formula & case & method & remark & result \\
\hline
OH/H-terminated GaAs(110) (one OH on each top-layer Ga, one H on each top-layer As) & C atom (in C3H9Si; bonded to 3 H and Si; one of 3 alike) of the adsorbed product of the step O-H* + SiMe3(NMe2) → O-SiMe3* + HNMe2, surface coverage 0.74 nm⁻² & HSE06 ΔSCF on r2SCAN+rVV10 geometries & its lab check passed, but had no case like this; the surface is metastable, as it has a lower form; the product may have lower forms & core-level C 1s binding energy (from the vacuum level of the adsorbate-free surface, calibrated to one measured line) 288.63 eV \\
clean (110) surface of tungsten & C atom (in C4H10AlO; bonded to 3 H and Al) of reacted AlMe2(OiPr) (split into C4H10AlO (on W) and CH3 (on W)), surface coverage 0.88 nm⁻² & r2SCAN ΔSCF on r2SCAN+rVV10 geometries & its lab check passed, but had no case like this; other products may be lower; a charge-transfer final state, so the main line may lie higher & core-level C 1s binding energy (from the Fermi level, calibrated to one measured line) 283.65 eV \\
gaseous (tert-butyl)tris(dimethylamido)tin (Sn(tBu)(NMe2)3) & C atom (bonded to 3 H and N; one of 6 alike), isolated molecule & RPBE ΔSCF on r2SCAN+rVV10 geometries & - & core-level C 1s binding energy (from the vacuum level, calibrated to one measured line) 290.79 eV; core-level C 1s binding-energy shift (relative to C bonded to 4 H in gaseous CH4) -0.05 eV \\
bare (010) surface of NiSi (space group Pnma, b < a and b < c) & C atom (bonded to H, C and S, and to Si of the surface) of intact adsorbed thiophene, surface coverage 0.89 nm⁻² & r2SCAN ΔSCF on r2SCAN+rVV10 geometries & its lab check passed, but had no case like this; the thin slab distorts; the surface is metastable, as it has a lower form & core-level C 1s binding energy (from the Fermi level, calibrated to one measured line) 284.85 eV \\
(101) surface of α-cristobalite SiO2 with a single-silanol density of 4.9 nm⁻² & C atom (in C2H7HfO3Zn; bonded to 3 H and C) of the adsorbed product of the step Hf-O-H* + ZnEt2 → Hf-O-ZnEt* + C2H6 (earlier: HfCl4 binds at O-H and loses Cl as HCl, then H2O replaces the grafted group's Cl with OH, releasing HCl (three times)), surface coverage 0.61 nm⁻² & PBEsol ΔSCF on r2SCAN+rVV10 geometries & its lab check passed, but had no case like this; the product may have lower forms & core-level C 1s binding energy (from the vacuum level of the adsorbate-free surface, calibrated to one measured line) 290.08 eV \\
bare Mo(110) & C atom (in CH3; bonded to 3 H, and to 3 Mo of the surface) of the adsorbed product of the step AlMe3 → AlMe2* + Me*, coverage 0.89 per nm² & RPBE ΔSCF on r2SCAN+rVV10 geometries & its lab check passed, but had no case like this; the product may have lower forms & core-level C 1s binding energy (from the Fermi level, calibrated to one measured line) 284.30 eV \\
clean (0001) surface of ruthenium & C atom (bonded to H, 2 C and Ru, and to 3 Ru of the surface) of intact adsorbed Ru(EtCp)2, surface coverage 0.99 nm⁻² & r2SCAN ΔSCF on r2SCAN+rVV10 geometries & its lab check passed, but had no case like this; at best metastable, as a reacted form is lower & core-level C 1s binding energy (from the Fermi level, calibrated to one measured line) 285.64 eV \\
a-HfO2 with OH coverage of 6.7 nm⁻² & C atom (bonded to H and 2 O) of intact adsorbed HCOOH, surface coverage 0.84 nm⁻² & r2SCAN ΔSCF on r2SCAN+rVV10 geometries & its lab check passed, but had no case like this; one small patch, and a learned potential made the glass; at best metastable, as a reacted form is lower; less sure, as electrons probably drifted into a level that the hole pulls down & core-level C 1s binding energy (from the vacuum level of the adsorbate-free surface, calibrated to one measured line) 293.67 eV \\
bare InP(110) surface & C atom (bonded to 3 H and C; one of 2 alike) of intact adsorbed acetylacetone (enol), surface coverage 0.68 nm⁻² & r2SCAN ΔSCF on r2SCAN+rVV10 geometries & its lab check passed, but had no case like this & core-level C 1s binding energy (from the vacuum level of the adsorbate-free surface, calibrated to one measured line) 290.45 eV \\
clean C54-TiSi2(001) & C atom (in C2H5; bonded to 3 H and C, and to Ti of the surface) of reacted GaEt3 (split into C4H10Ga (on Si and Ti) and C2H5 (on Si and Ti)), surface coverage 0.64 nm⁻² & PBEsol ΔSCF on r2SCAN+rVV10 geometries & its lab check passed, but had no case like this; the thin slab distorts; the surface is metastable, as it has a lower form; other products may be lower & core-level C 1s binding energy (from the Fermi level, calibrated to one measured line) 285.27 eV \\
gaseous 3-hexyne & C atom (bonded to 3 H and C; one of 2 alike), free molecule & PBEsol ΔSCF on r2SCAN+rVV10 geometries & - & core-level C 1s binding energy (from the vacuum level, calibrated to one measured line) 290.61 eV; core-level C 1s binding-energy shift (relative to C bonded to 4 H in gaseous CH4) -0.23 eV \\
bare RuAl(110) & C atom (bonded to H, 2 C and Hf) of intact adsorbed HfCp(NMe2)3, coverage 1.00 per nm² & PBEsol ΔSCF on r2SCAN+rVV10 geometries & its lab check passed, but had no case like this; partly dissociated, with a bond stretched by over 18%; at best metastable, as a reacted form is lower & core-level C 1s binding energy (from the Fermi level, calibrated to one measured line) 283.69 eV \\